Simulation summary

- F⁻ production by DEA to gas-phase PFCl2 with PCl2 as the neutral fragment: r2SCAN-D4//ωB97X-D3(BJ) (remark: not checked against measurements) thermochemical threshold energy at 0 K 1.62 eV